DFT results

Within r2SCAN+rVV10, AuCuCs4P2 (C2/m, no. 12) is found to have an E(VB) − E(VB−1) of 0.78 eV.
Within r²SCAN, BaGeO3 (C2/c, no. 15) is found to have an E(VB) − E(VB−1) of 0.02 eV.
Within r²SCAN, MgBa2O3 (C2/c, no. 15) is found to have an E(VB) − E(VB−1) of 0.00 eV.
Within r²SCAN, Sr3B6O13H2 (P-1, no. 2) is found to have an E(VB) − E(VB−1) of 0.00 eV.
Within r2SCAN+rVV10, C16H20N2O6 (P-1) is found to have an E(VB) − E(VB−1) of 0.07 eV.
VNa5O4F2 (Amm2, no. 38) was studied in r²SCAN, where its E(VB) − E(VB−1) equals 0.09 eV.
Within r²SCAN, chernovite-(Y) (YAsO4) is found to have an E(VB) − E(VB−1) of 0.03 eV.
GaLa2NaS5 (Cmc2_1, no. 36) was studied in r²SCAN, where its E(VB) − E(VB−1) equals 0.20 eV.
Within r2SCAN+rVV10, C12H8Ag2N4 (C2/c) is found to have an E(VB) − E(VB−1) of 0.06 eV.
Within r²SCAN, cubic TiSrO3 is found to have an E(VB) − E(VB−1) of 0.00 eV.
Within r²SCAN, InScO3 (R-3, no. 148) is found to have an E(VB) − E(VB−1) of 0.00 eV.
C4H4Cl6Ga2N2 (P2_1/c, no. 14) was studied in r2SCAN+rVV10, where its E(VB) − E(VB−1) equals 0.00 eV.
Within r2SCAN+rVV10, PaLaSe4 (P4/mmm, no. 123) is found to have an E(VB) − E(VB−1) of 0.71 eV.
Hg3Cs2Br8 (C2/m, no. 12) was studied in r2SCAN+rVV10, where its E(VB) − E(VB−1) equals 0.03 eV.
VNa3Se4 (P-43m, no. 215) was studied in r2SCAN+rVV10, where its E(VB) − E(VB−1) equals 0.00 eV.
SmOF (Pnma, no. 62) was studied in r²SCAN, where its E(VB) − E(VB−1) equals 0.07 eV.
Within r2SCAN+rVV10, K8O3Br2 (C2/m, no. 12) is found to have an E(VB) − E(VB−1) of 0.00 eV.
C4H6N6O3 (C2/c) was studied in r2SCAN+rVV10, where its E(VB) − E(VB−1) equals 0.00 eV.
InGeAsS (P3m1, no. 156) was studied in r2SCAN+rVV10, where its E(VB) − E(VB−1) equals 0.82 eV.
Within r2SCAN+rVV10, CsAg2TaS4 (Ama2) is found to have an E(VB) − E(VB−1) of 0.00 eV.
Zn2AgKCl6 (C2/c, no. 15) was studied in r2SCAN+rVV10, where its E(VB) − E(VB−1) equals 0.00 eV.
chalcopyrite SnZnAs2 (I-42d, no. 122) was studied in r2SCAN+rVV10, where its E(VB) − E(VB−1) equals 0.00 eV.
ZrGe2O6 (P-31m, no. 162) was studied in r²SCAN, where its E(VB) − E(VB−1) equals 0.00 eV.
Within r²SCAN, Y4Ba3O9 (R32, no. 155) is found to have an E(VB) − E(VB−1) of 0.02 eV.
Within r2SCAN+rVV10, Rb2GeBr5Cl (I4mm, no. 107) is found to have an E(VB) − E(VB−1) of 0.04 eV.
BiI3 (P-31m) was studied in r2SCAN+rVV10, where its E(VB) − E(VB−1) equals 0.00 eV.
HgCs2SiCl6 (Fm-3m, no. 225) was studied in r2SCAN+rVV10, where its E(VB) − E(VB−1) equals 1.66 eV.
AlSiO3 (P-31m) was studied in r²SCAN, where its E(VB) − E(VB−1) equals 1.26 eV.
TiN4O12 (P2_1/c, no. 14) was studied in r2SCAN+rVV10, where its E(VB) − E(VB−1) equals 0.00 eV.
Within r²SCAN, SrHf(BO3)2 (R-3) is found to have an E(VB) − E(VB−1) of 0.28 eV.
Within r²SCAN, Ba7HfB6O18 (R-3, no. 148) is found to have an E(VB) − E(VB−1) of 0.00 eV.
Within r²SCAN, BiPaSi2O8 (I-4m2) is found to have an E(VB) − E(VB−1) of 1.28 eV.